We ran r2SCAN meta-GGA on a neutral native C interstitial (C(i)) in ordered Sn0.125Si0.875C (C2, #5) (supercell of 48 atoms) and found that its calculated largest spacing between adjacent energy levels near the Fermi level is 0.671 eV and its calculated gap between the highest occupied and lowest unoccupied levels is 0.425 eV.
When Sb replacing S (SbS) in FeSSe (P2_1/c, #14) (1 of 8 replaced) is calculated with r2SCAN+rVV10 (remark: doubtful: it includes the strain energy of another functional's geometry), the substitutional energy is 2.05 eV.
We ran HSE06 hybrid DFT on Fr2S2Te (Cmc2_1, #36) and found that its calculated minimum vertical band gap is 2.192 eV.
When the (100) surface of RuIr2Cu2Al4 (I-4m2) (4.0 Å film) is calculated with optB88-vdW (remark: doubtful: it includes the strain energy of another functional's geometry), the γ_surf is 1.08 J m-2.
When S6TaW2 (Cm, #8) is calculated with HSE06+D3(BJ) (remark: doubtful: it includes the strain energy of another functional's geometry), the E_form is -1.09 eV per atom.
When Sb4SiSe7S (R3m) is calculated with MACE-MPA-0 (machine-learned potential), the mean atomic volume is 30.1 Å³ per atom.
When the (101) surface of Ru4FeGa5 (P4/mmm) (11.7 Å film) is calculated with HSE06 hybrid DFT (remark: doubtful), the WF is 3.86 eV.
We ran DFT (PBEsol) on the (010) surface of InGaAs2 (Pmc21) (7.2 Å film) and found that its calculated minimum vertical band gap is 1.058 eV. As measured, Ga0.5In0.5As (alloy, F-43m) has a band gap of 0.72 eV (polycrystal, 300 K, direct, n = 5e16 to 2.5e18 cm-3, photoconductivity).
We ran HSE03 on AuCaCuGe2 (100) (I-4m2, #119) (6.3 Å slab) (remark: doubtful: it includes the strain energy of another functional's geometry) and found that its γ_surf is 0.95 J m-2.
We ran r2SCAN meta-GGA on BaSnGe (P2/c) and found that its density ρ is 5.687 g/cm3, its avg. NN distance rNN is 2.923 Å, its cell parameter a is 5.512 Å, its unit cell dimension b is 8.984 Å, its lattice parameter c is 7.751 Å and its lattice parameter β (conventional cell) is 90.47 deg.
We ran DFT (PBEsol) on a neutral vanadium vacancy (Vac(V)) in B3TaV (Cmcm, #63) (supercell of 50 atoms) and found that its electronic DOS in a window of about ±0.4 eV centered on the Fermi energy is 0.295 states/eV per atom.
We ran HSE06 hybrid DFT on As2MnPdSr (100) (I-4m2, #119) (6.2 Å slab) (remark: doubtful) and found that its WF is 3.80 eV.
We ran HISS on Al2InPSb2 (11-20) (P3m1, #156) (4.3 Å slab) (remark: doubtful: this k-mesh is coarse for a metal) and found that its ionization potential is 5.96 eV.
When CeGeTi (P4/nmm, #129) is calculated with rMS-RPBEl, the electronic DOS in a window of about ±0.2 eV centered on the Fermi energy is 1.697 states/eV per atom, the spin polarization near the Fermi level is 53.05 % and the highest spin moment of any atom is 0.820 μB.
We ran r2SCAN+rVV10 on CuHf3 (110) (P4/mmm, #123) (6.6 Å slab) and found that its electronic DOS in a window of about ±0.2 eV centered on the Fermi energy is 1.335 states/eV per atom.
We ran PET-OMAD-S (machine-learned potential) on Nb14PtSn (Cmmm, #65) and found that its E_form is -0.12 eV per atom.
We ran r2SCAN+D3(BJ)-ATM on Au replacing Ge (AuGe) (6-fold site) in post-titanite CaGe2O5 (1 of 8 replaced) (remark: doubtful) and found that its calculated largest spacing between adjacent energy levels near the Fermi level is 0.759 eV.
We ran HISS on Si replacing C (SiC) in CF2Sc2 (P-3m1, #164) (x_Si = 12.5%) and found that its calculated largest spacing between adjacent energy levels near the Fermi level is 1.576 eV and its calculated gap between the highest occupied and lowest unoccupied levels is 1.576 eV.
When Pd replacing Pt (PdPt) in Al3AuPt2Zr3 (P31m, #157) (1 of 6 replaced) is calculated with HSE06 hybrid DFT, the substitutional energy is 0.94 eV.
When a sheet of S4Se2Sn3 is calculated with DFT (PBEsol), the conduction band minimum below the vacuum level is 5.21 eV.
When Pb replacing Ga (PbGa) in Ga2In6O8Pt (Fm-3m, #225) (1 of 4 replaced) is calculated with r2SCAN+rVV10, the net μ_spin per cell is 1 μB and the highest spin moment of any atom is 0.043 μB.
When Co3CrS4 (P-43m, #215) is calculated with PET-OMat-S (machine-learned potential), the mean atomic volume is 17.0 Å³ per atom.
When the (001) surface of ruthenia (RuO2) (C2/m, #12) (10.8 Å slab) is calculated with MACE-MPA-0 (machine-learned potential), the γ_surf is 0.74 J m-2.
We ran rSCAN on AlAs3B2 (100) (I-4m2, #119) (3.5 Å slab) and found that its calculated minimum vertical band gap is 1.340 eV.
We ran WC on Nb2TiZn6 (10-10) (P6/mmm, #191) (18.9 Å slab) and found that its WF is 4.36 eV.
When OsRu3Se4Te4 (C2/m, #12) is calculated with DFT (PBEsol), the enthalpy of mixing ΔH_mix from the P2/m end members OsTeSe and RuTeSe is 0.395 meV/atom.
We ran HSE06 hybrid DFT on Mo2TaTi2 (0001) (R-3m, #166) (13.9 Å slab) and found that its WF is 3.51 eV.
We ran DFT (PBEsol) on the (0001) surface of SmOF (R-3m) (6.4 Å film) and found that its magnetic moment per atom is 1.67 μB/atom.
When the (10-10) surface of Ti3Al (P63/mmc) (19.7 Å film) is calculated with DFT-LDA (remark: doubtful: it includes the strain energy of another functional's geometry), the γ_surf is 2.33 J m-2.
When FeMnNi3Pd2Pt (Pmmm, #47) is calculated with PBEsol+DMFT, the largest screened d-shell local moment in the paramagnetic phase is 3.819 μB and the largest instantaneous d-shell moment m_inst is 3.939 μB.
We ran HISS on AlIn2Sb3 (100) (Cmc2_1, #36) (8.9 Å slab) and found that its WF is 4.66 eV.
When Cs2PbSe6Sn (P1, #1) is calculated with PET-OMAD-S (machine-learned potential), the Debye temperature derived from elastic moduli is 121.4 K.